DFT results

second transition state in the aqueous cleavage of the Sn-N bond of Sn(OH)3-NHSn(OH)3 (a cluster model of the oxidised surface of a nitride of Sn) by HF with H3O⁺, 3 further explicit waters, etchant at 1 mol/L, its parts already together, a path on which the metal first binds the new group; at this point: Sn-N breaks / B3LYP-D4/C-PCM / Sn-N distance (bond to the leaving group) 3.272 Å / magnitude of the imaginary frequency 171 cm-1